Computed values

Task: estimate the HSE06 ΔSCF on r2SCAN+rVV10 geometries result for a C atom (bonded to 3 H and Al; C-Al 1.95 Å) of intact adsorbed AlMe2Cl on clean anatase TiO2(101) (coverage 0.86 per nm²) (remark: not checked against measurements).
Answer: C 1s photoelectron binding-energy shift ΔEb, taking C bonded to 3 H and Al in gaseous AlCl(CH3)2 as zero -1.60 eV

Q: What does PBEsol ΔSCF on r2SCAN+rVV10 geometries give for a C atom (in C7H11NZr; bonded to 3 H and N; one of 2 alike) of the adsorbed product of the step O-H* + O-Zr(C5H5)(NMe2)2* → (O)2Zr(C5H5)(NMe2)* + HNMe2 (earlier: ZrCp(NMe2)3 binds at O-H and loses NMe2 as HNMe2) on hydroxylated α-Al2O3(0001) (15.3 bridging OH/nm²) (coverage 0.73 per nm²) (remark: not checked against measurements; the product may have lower forms)?
A: The C 1s XPS peak shift on the binding-energy scale, referenced to the C site bonded to 3 H and N in the gas-phase ZrCp(NMe2)3 precursor is -1.39 eV.